C dangling bond (backed by three Si, a C adatom over a second-layer C) with added Cl near the interface of SiO2 on the polar faces of 4H-SiC, a-SiO$_{2}$, 0.4 Å from interface 1 with the Si-terminated (0001) face of 4H-SiC / r2SCAN (remark: one site in one model; shallow levels aren't counted; a lower structure may be missing; the passivant also bonds to other atoms; the defect moves or rebonds away from this site) / stable charge with the Fermi level at the VBM of 4H-SiC 2 e / stable charge with the Fermi level at the CBM of 4H-SiC 0.00 e